| compound | symmetry | functional | effective mass of electrons [m0] |
|---|---|---|---|
| tetragonal LiCuHgSiS$_4$ | I$\bar{4}$ | r2SCAN | 0.24 |
| tetragonal AgGa$_3$P$_2$Se$_2$ | P$\bar{4}$m2 | r2SCAN | 0.12 |
| tetragonal In$_2$GaAl$_2$P$_5$ | I$\bar{4}$m2 | BLYP | 0.10 |
| tetragonal MgZnSe$_2$ | I$\bar{4}$2d | HSE06 | 0.17 |